r²SCAN run on InGaZnO4 (R3m) with Sc on 11.1% of the Zn sites (1.4×10²¹ cm⁻³), crystal with Ga and Zn in separate layers, periodic array of neutral dopants, at the undoped r2SCAN lattice, no spin-orbit coupling (remark: not checked against measurements) finished: folding-corrected band slope dE/dk at the Fermi surface relative to the undoped band's = 0.99, unfolded spectral weight at the Fermi level = 99 %, fraction of the band's weight on scandium at the Fermi surface = 0.7 %, contribution of the replaced host atom to the band at the Fermi surface before doping = 0.8 %
r²SCAN run on GaN (hexagonal, P63mc) with 6.25% Hf occupancy on the Ga site (2.7×10²¹ cm⁻³), neutral dopants in a periodic supercell, undoped r2SCAN lattice parameters, without SOC (remark: not checked against measurements; the mass is rough, as the band is strongly mixed) finished: folding-corrected band slope dE/dk at the Fermi surface relative to the undoped band's = 0.86